First-principles data

Crystal	Symmetry	Functional	Remark	Cell volume per atom [Å^3/atom]
CdMnSe2	Pmm2	PBE0	not the ground state	27.5
Rb2K2SrCa3Sb4	Fmm2, orthorhombic	r²SCAN	-	41.5
CaAuCuGe2	I-4m2	SevenNet-0 (machine-learned potential)	-	19.3
K2TeBr4I2	C2/m, monoclinic	r²SCAN	-	38.0